Calculated properties

r²SCAN gives cubic ZrPtGe (F-43m) a pressure coefficient of the band gap dE_g/dP of 11.8 meV/GPa, a calculated volumetric deformation potential of the energy gap of -1.85 eV and a bulk modulus −V(∂P/∂V) of 157 GPa.
r²SCAN predicts that NaTm(SeO4)2 (P-1) (remark: 4f levels left out) has a pressure coefficient of the band gap dE_g/dP of 53.5 meV/GPa, a calculated volumetric deformation potential of the energy gap of -3.67 eV, a calculated direct-gap volume deformation potential a<sub>V</sub> of -3.67 eV and a bulk modulus −V(∂P/∂V) of 68.7 GPa.
r²SCAN gives tetragonal MgAl<sub>2</sub>SiN<sub>4</sub> (I-42m) a pressure coefficient of the band gap dE_g/dP of 3.4 meV/GPa, a calculated volumetric deformation potential of the energy gap of -0.69 eV, a calculated direct-gap volume deformation potential a<sub>V</sub> of -0.31 eV and a bulk modulus −V(∂P/∂V) of 202 GPa.
r²SCAN+rVV10 gives trigonal KPbLaBr<sub>6</sub> (P-31c) a pressure coefficient of the band gap dE_g/dP of 8.0 meV/GPa, a calculated volumetric deformation potential of the energy gap of -0.12 eV, a calculated direct-gap volume deformation potential a<sub>V</sub> of -0.22 eV and a bulk modulus −V(∂P/∂V) of 14.7 GPa.
r²SCAN+rVV10 gives hexagonal BaCdOSe (P6<sub>3</sub>mc) a pressure coefficient of the band gap dE_g/dP of 48.7 meV/GPa, a calculated volumetric deformation potential of the energy gap of -2.55 eV, a calculated direct-gap volume deformation potential a<sub>V</sub> of -2.55 eV and a bulk modulus −V(∂P/∂V) of 52.3 GPa.
r²SCAN gives monoclinic EuAl<sub>3</sub>(BO<sub>3</sub>)<sub>4</sub> (C2) a pressure coefficient of the band gap dE_g/dP of 18.0 meV/GPa, a calculated volumetric deformation potential of the energy gap of -3.38 eV, a calculated direct-gap volume deformation potential a<sub>V</sub> of -3.65 eV, a logarithmic volume derivative of the magnetic moment of 0.20 and a bulk modulus −V(∂P/∂V) of 188 GPa.
r²SCAN+rVV10 predicts that triclinic C<sub>2</sub>H<sub>3</sub>N<sub>3</sub>O<sub>4</sub>SZn (P-1) has a pressure coefficient of the band gap dE_g/dP of -32.5 meV/GPa, a calculated volumetric deformation potential of the energy gap of 0.84 eV, a calculated direct-gap volume deformation potential a<sub>V</sub> of 0.88 eV and a bulk modulus −V(∂P/∂V) of 25.8 GPa.
r²SCAN gives triclinic Tb<sub>2</sub>CuGe<sub>4</sub>O<sub>12</sub> (P-1) (remark: 4f levels left out; 4f moments left out) a pressure coefficient of the band gap dE_g/dP of 10.4 meV/GPa, a calculated volumetric deformation potential of the energy gap of -0.98 eV, a calculated direct-gap volume deformation potential a<sub>V</sub> of -1.12 eV, a logarithmic volume derivative of the magnetic moment of 0.01 and a bulk modulus −V(∂P/∂V) of 94.5 GPa.
r²SCAN+rVV10 gives orthorhombic Ba<sub>3</sub>SrBi<sub>2</sub>S (Immm) a pressure coefficient of the band gap dE_g/dP of -36.8 meV/GPa, a calculated volumetric deformation potential of the energy gap of 1.17 eV, a calculated direct-gap volume deformation potential a<sub>V</sub> of 1.19 eV and a bulk modulus −V(∂P/∂V) of 31.8 GPa.
r²SCAN+rVV10 gives monoclinic Zn(BF<sub>4</sub>)<sub>2</sub> (C2/c) a pressure coefficient of the band gap dE_g/dP of -83.7 meV/GPa, a calculated volumetric deformation potential of the energy gap of 0.75 eV, a calculated direct-gap volume deformation potential a<sub>V</sub> of 0.75 eV and a bulk modulus −V(∂P/∂V) of 8.9 GPa.
r²SCAN+rVV10 predicts that monoclinic C<sub>14</sub>H<sub>15</sub>BrN<sub>2</sub>O (P2<sub>1</sub>) has a pressure coefficient of the band gap dE_g/dP of -163 meV/GPa, a calculated volumetric deformation potential of the energy gap of 1.65 eV, a calculated direct-gap volume deformation potential a<sub>V</sub> of 1.53 eV and a bulk modulus −V(∂P/∂V) of 10.1 GPa.
r²SCAN+U predicts that neltnerite (CaMn<sub>6</sub>SiO<sub>12</sub>) has a pressure coefficient of the band gap dE_g/dP of 3.9 meV/GPa, a calculated volumetric deformation potential of the energy gap of -0.70 eV, a logarithmic volume derivative of the magnetic moment of 0.22 and a bulk modulus −V(∂P/∂V) of 181 GPa.
r²SCAN gives Y2Hf2O5S2 (I4/mmm) a pressure coefficient of the band gap dE_g/dP of -15.9 meV/GPa, a calculated volumetric deformation potential of the energy gap of 2.25 eV, a calculated direct-gap volume deformation potential a<sub>V</sub> of 2.24 eV and a bulk modulus −V(∂P/∂V) of 142 GPa.
r²SCAN gives monoclinic Cu(BF<sub>4</sub>)F (C2/c) a pressure coefficient of the band gap dE_g/dP of -32.8 meV/GPa, a calculated volumetric deformation potential of the energy gap of 0.71 eV, a calculated direct-gap volume deformation potential a<sub>V</sub> of 0.75 eV, a logarithmic volume derivative of the magnetic moment of 0.02 and a bulk modulus −V(∂P/∂V) of 21.8 GPa.
r²SCAN+rVV10 gives CaGa2Te4 (I422) a pressure coefficient of the band gap dE_g/dP of -90.5 meV/GPa, a calculated volumetric deformation potential of the energy gap of 2.80 eV, a calculated direct-gap volume deformation potential a<sub>V</sub> of 1.27 eV and a bulk modulus −V(∂P/∂V) of 30.9 GPa.
r²SCAN predicts that Al5As2PSe3 (Pmm2) has a pressure coefficient of the band gap dE_g/dP of -56.1 meV/GPa, a calculated volumetric deformation potential of the energy gap of 3.04 eV, a calculated direct-gap volume deformation potential a<sub>V</sub> of 2.22 eV and a bulk modulus −V(∂P/∂V) of 54.2 GPa.